First-principles data

When YNi3P2 [Pmmn, #59] is calculated with r²SCAN, the theoretical density is 6.79 g/cm3, the energy above the lowest-energy combination of other phases is -1 meV atom⁻¹, the E_coh is 5.14 eV per atom and the N(E_F) is 0.55 per eV per atom.
We ran r²SCAN on Pr24Mg7Hf [P4/mmm, #123] and found that its theoretical density is 5.95 g/cm3, its energy above the lowest-energy combination of other phases is 56 meV atom⁻¹ and its N(E_F) is 1.16 per eV per atom.
We ran optB86b-vdW on (NO2)8PaSb7F48 [Immm, #71] and found that its theoretical density is 3.51 g/cm3 and its energy above the lowest-energy combination of other phases is 0 meV atom⁻¹.
When Ba4O3 [Pm-3m, #221] is calculated with r²SCAN, the theoretical density is 5.74 g/cm3, the energy above the lowest-energy combination of other phases is 85 meV atom⁻¹, the E_coh is 4.67 eV per atom and the N(E_F) is 0.30 per eV per atom.
When CaScPd2 [Fm-3m, #225] is calculated with r²SCAN, the theoretical density is 6.39 g/cm3, the energy above the lowest-energy combination of other phases is 84 meV atom⁻¹, the E_coh is 4.30 eV per atom and the N(E_F) is 0.52 per eV per atom.
When double perovskite strontium ferromolybdate [I4/m, #87] is calculated with r2SCAN+U, the theoretical density is 5.71 g/cm3, the energy above the lowest-energy combination of other phases is 6 meV atom⁻¹ and the N(E_F) is 0.10 per eV per atom. When it is measured, the density is 5714 kg/m³ (tetragonal double perovskite).
When Ga2SiTe [P-4m2, #115] is calculated with r2SCAN+rVV10, the theoretical density is 4.82 g/cm3, the energy above the lowest-energy combination of other phases is 40 meV atom⁻¹ and the E_coh is 3.51 eV per atom.
We ran r2SCAN+rVV10 on Ba2MgCl6 [P212121, #19] and found that its theoretical density is 3.26 g/cm3, its energy above the lowest-energy combination of other phases is 65 meV atom⁻¹ and its E_coh is 4.27 eV per atom.
When Zr4PtSi [P4/mcc] is calculated with r²SCAN, the theoretical density is 8.17 g/cm3, the energy above the lowest-energy combination of other phases is 32 meV atom⁻¹, the E_coh is 6.30 eV per atom and the N(E_F) is 0.90 per eV per atom.
When Tb(SeO3)Cl [Pnma] is calculated with HSE06, the theoretical density is 4.65 g/cm3 and the energy above the lowest-energy combination of other phases is -55 meV atom⁻¹.
We ran r²SCAN on Ho4Ni3Zn [Pmm2, #25] and found that its theoretical density is 9.35 g/cm3, its energy above the lowest-energy combination of other phases is 13 meV atom⁻¹ and its N(E_F) is 0.60 per eV per atom.
We ran r2SCAN+U on Ni5GeO4(BO3)2 [Pmc21] and found that its theoretical density is 5.44 g/cm3 and its energy above the lowest-energy combination of other phases is 48 meV atom⁻¹.
When Zn4Cr3Ti(P2O7)4 [P1, #1] is calculated with r2SCAN+U, the theoretical density is 3.94 g/cm3 and the energy above the lowest-energy combination of other phases is 56 meV atom⁻¹.
We ran r2SCAN+D4 on 2H-tungsten ditelluride and found that its theoretical density is 9.38 g/cm3 and its energy above the lowest-energy combination of other phases is 31 meV atom⁻¹. Measurements on WTe2 (Pmn21) find a density of 9.43 g/cm³.
When HoCoSi [Pnma, #62] is calculated with revTPSS, the theoretical density is 8.86 g/cm3 and the N(E_F) is 0.49 per eV per atom.
We ran r2SCAN+U+rVV10 on gamma-ferric oxyhydroxide [Cmc21, #36] and found that its theoretical density is 4.01 g/cm3 and its energy above the lowest-energy combination of other phases is 31 meV atom⁻¹. Measurements on it find a density of 3.961 g/cm³ (lepidocrocite, X-ray).